crystal; space group; case; method; remark; result
Fe2ZrO5; Cmcm, No. 63; -; r2SCAN+U; -; E_form -2.43 eV/atom
Ba3SrAl2Os2O12; Pn-3m; (111) surface; r²SCAN; may be polar; surface energy per unit area 1.48 J m⁻²